Simulation summary

Task: estimate the DFT-r2SCAN result for AlCoFe₂C (space group No. 123) (remark: doubtful).
Answer: minimum optical phonon frequency ω_min at the Γ point (imaginary modes negative) 157.7 cm^-1

Task: estimate the DFT-PBEsol result for Ag₄HfSc₅ (space group No. 123).
Answer: minimum optical phonon frequency ω_min at the Γ point (imaginary modes negative) 46.65 cm^-1